First-principles data

Calculations on CaGaIrO6 (P-31c) with HSE06 yield a magnitude of the largest Ir magnetic moment within atomic spheres of 0.82 μ_B and a magnitude of the largest O magnetic moment within atomic spheres of 0.25 μ_B.

Calculations on Mg2Pt2Sn (Immm) with r2SCAN yield a reflectance dip wavelength of 430 nm and a reflectivity at the dip wavelength of 37 %.